Calculated properties

Ag7Al (space group #47), gold substitutional on silver (Au_Ag) (site 3 of 4), 1 in every 28 substituted
functional: DFT-r2SCAN
remark: doubtful
substitution energy: -0.20 eV

Sr3Lu4O9 (space group R3), Y substituting for Lu (site 3 of 4), 1 in 8
functional: DFT-HSE06
substitution energy: -0.13 eV

In2SnS (space group #122), antimony substitutional on tin (Sb_Sn), 1 in every 8 substituted
functional: BLYP
remark: doubtful: it includes the strain energy of another functional's geometry
substitution energy: -0.17 eV

LaCoSi3 (space group I4mm), Sr substituting for La, 1 in 5
functional: TM
remark: doubtful: it includes the strain energy of another functional's geometry
substitution energy: 1.38 eV

H2MnPO5 (space group C2/c), S substituting for O (next to 1 P), 1 in 20
functional: OFR2
remark: not the ground state; doubtful: it includes the strain energy of another functional's geometry
substitution energy: 3.09 eV

CoIn8 (space group #157), magnesium substitutional on indium (Mg_In) (next to 9 In), 1 in every 24 substituted
functional: vdW-DF-cx
remark: doubtful: it includes the strain energy of another functional's geometry
substitution energy: -0.06 eV

MgCu2SnTe4 (space group #121), bismuth substitutional on tin (Bi_Sn), 1 in every 4 substituted
functional: MACE-MPA-0 (machine-learned potential)
substitution energy: 0.60 eV

WFeCo2 (space group #123), nickel substitutional on iron (Ni_Fe), 1 in every 8 substituted
functional: DFT-r2SCAN
remark: doubtful: the cells may be in different spin or electronic states, so their differences needn't come from the stated change
substitution energy: -0.47 eV